{"formula": "the reaction CH3CH* → CH3* + CH* on Al-terminated Al3Ta(110)", "xc": "rev-vdW-DF2", "remark": "not checked against measurements", "energy change of the surface reaction, each species adsorbed on its own [eV]": 0.22}
{"formula": "the gas-phase dissociation AlCl2(NMe3) → AlCl(NMe3) + Cl", "xc": "r²SCAN-D4//ωB97X-D3(BJ)", "remark": "not checked against measurements", "BDE at 0 K [eV]": 4.08}
{"formula": "pseudomorphic V film on Ir(111)", "xc": "PBEsol", "remark": "the same calculation in r2SCAN+rVV10 missed its lab check on wetting; the program warned about an electronic state", "E_b per atom at 1 ML vs. free atoms (positive = bound) [eV]": 6.18}
{"formula": "a-C:H network whose H atomic fraction is 36% (represented by C96H54)", "case": "one HF molecule, bottleneck of a single cell, C17 ring, center 1.6 Å from nearest unperturbed host atom, min. contact F–H 1.91 Å", "xc": "r²SCAN+rVV10", "remark": "the glass is a bond-switching model", "length of the diffusive jump over the energy barrier [Å]": 4.5, "maximum displacement of any glass atom between the initial and final states of the hop [Å]": 0.2, "ΔE‡ for that one hop from the shallower to the deeper site (coarser settings) [eV]": 0.87, "single-jump E_a from the more stable side (coarser settings) [eV]": 1.05}
{"formula": "gaseous PBr3⁺", "case": "doublet, cation of: phosphorus tribromide", "xc": "ωB97X-D3(BJ)", "Hirshfeld partial charge on phosphorus [e]": 0.34, "Hirshfeld charge on each Br atom [e]": 0.22, "P Hirshfeld spin population": 0.49, "unpaired spin population on each bromine from Hirshfeld analysis": 0.17}
{"formula": "OH/NH-covered β-Si3N4(0001), with 6.0 OH nm⁻² and 6.0 NH nm⁻²", "case": "bis(ethylcyclopentadienyl)ruthenium adsorbed, lateral cell area: 1.50 nm²", "xc": "transition-state theory on optB88-vdW//r²SCAN+rVV10", "remark": "not checked against measurements; the slab has a lower form", "Arrhenius activation energy of molecular desorption at 250 °C [eV]": 0.93, "log10 of the molecular desorption rate constant in s⁻¹ at 150 °C": 6.7, "log10 of the molecular desorption rate constant in s⁻¹ at 250 °C": 8.8, "log10 of the molecular desorption rate constant in s⁻¹ at 350 °C": 10.2, "log10 of the molecular desorption rate constant in s⁻¹ at 450 °C": 11.2}
{"formula": "rock-salt GaN co-doped with 16.7 at.% Ca and 16.7 at.% Hf (cation basis)", "case": "stress-free, Ga32Ca8Hf8N48 SQS supercell, one configuration", "xc": "r²SCAN+rVV10", "remark": "this method missed its lab check", "ΔE vs. wurtzite (B4) [meV per formula unit]": 352.8}
{"formula": "N vacancy with added H near the interface of pseudomorphic Al0.25Ga0.75N on GaN(0001)", "case": "depth 1.6 Å in the GaN, Ga-polar (0001) face against Al0.25Ga0.75N, interface 1", "xc": "TASK", "remark": "one site in one model; the passivant doesn't stay bonded at the defect; the same calculation in HSE06 missed its lab check", "ε(+2/0) − E_VBM, GaN [eV]": 1.87}
{"formula": "gas-phase ion-pair formation e⁻ + Se(OMe)2 → Se(OMe)⁻ + OCH3⁺ (rearranged) + e⁻", "xc": "CCSD(T)//ωB97X-D3(BJ)", "remark": "not checked against measurements", "thermodynamic threshold energy at 0 K [eV]": 7.79}
{"formula": "nitrided SiO2 on the polar faces of 4H-SiC", "case": "Si atom (bonded to 4 O at 1.60 to 1.63 Å; 4.9 Å into the amorphous SiO2 from the interface at the Si face (0001) of 4H-SiC) in a stack", "xc": "r²SCAN ΔSCF on HSE06 geometries", "remark": "atoms' shifts narrowly missed their lab check; one small model of the interface; the frozen core made Si's shifts 12% too large in test molecules; includes this model's interface dipole", "silicon 2p binding energy minus its average over the interior of the 4H-SiC [eV]": 2.64}
{"formula": "MgO", "sg": "Fm-3m", "case": "(311) surface, 16.4 Å slab, relaxed in the 1×1 cell, cut between atomic planes 0.63 Å apart, with O outermost on one side and Mg on the other, on the side cut with Mg outermost, for the outermost Mg atom", "xc": "r²SCAN", "remark": "may depend on the slab's thickness", "atomic displacement along the outward surface normal from the bulk-truncated position [Å]": 0.01, "lateral atomic relaxation from the bulk-truncated position [Å]": 0.22, "Bader charge [e]": 1.14, "nearest Mg–O separation [Å]": 1.995, "atomic moment μ_at [μB]": 0.00}
{"formula": "gas-phase reaction BBr3(NH2Me) → BBr3 + MeNH2", "xc": "ωB97M(2)//PBE0-D3(BJ)", "remark": "this method missed its lab check", "bond-breaking enthalpy at 298 K [kJ mol⁻¹]": 141.2}
{"formula": "hydroxyl-covered monoclinic HfO2(-111) with OH densities of 2.3 nm⁻² (terminal) and 2.3 nm⁻² (bridging)", "case": "surface Hf atom (bonded to 6 O, and to F of the adsorbate; 1.5 Å below the adsorbate-free surface's top heavy atom; one of 2 alike) beside reacted XeF2 (split into Xe (on Hf) and 2 × F (on Hf)), θ = 0.76 nm⁻²", "xc": "r²SCAN ΔSCF on r²SCAN+rVV10 geometries", "remark": "its lab check passed, but had no case like this; its calibration, in a metal, may not carry over; other products may be lower; less sure for a transition metal in a compound", "Hf 4f7/2 core-electron binding energy (CEBE) from the adsorbate-free substrate's vacuum level on a scale anchored to one measured line [eV]": 21.35}
{"formula": "dissociative ionization of gaseous InFI into InI + F⁺ + 2 e⁻ by electron impact", "xc": "CCSD(T)//ωB97X-D3(BJ)", "remark": "not checked against measurements", "thermodynamic threshold energy at 0 K [eV]": 20.18}
{"formula": "formation of MoO(NH2)Cl4* and H* from MoO(NH3)Cl4* on the Mo/N-terminated β-Mo2N(001) slab", "xc": "RPBE//rev-vdW-DF2", "remark": "this method puts whole depositions too far uphill", "energy change of the surface reaction, each species adsorbed on its own [eV]": 0.68}
{"formula": "short-circuited Mo(110)/Pca2_1-Hf0.5Zr0.5O2(001)/Mo(110) heterostructure", "case": "8 cation planes thick, ordered alloy, bcc Mo strained to fit the film, abrupt single-domain model, polarization counted from cubic fluorite, with Ta in place of all the outermost cations and 1/2 O added for each outermost cation at its top interface", "xc": "PBEsol with a finer k-mesh on r²SCAN+rVV10 geometries", "remark": "not checked against measurements", "energy difference between polarization states (up minus down) [J/m²]": -0.46}